Simulation summary

1. surface-fluorinated α-Al2O3(0001), 10.2 F nm⁻², reaction Al* + 3 F* + Al(CH3)3(g) → Al vacancy + AlF2(CH3)(g) + AlF(CH3)2(g) at a top Al atom (originally bonded to 3 F and 3 O), rebuilt surface, 1.37 nm² simulation cell: RPBE//r2SCAN+rVV10 (remark: r2SCAN+rVV10 missed its lab check on which materials etch; the surface has many rebuilt forms, and lower ones may exist) net reaction energy per atom removed 2.35 eV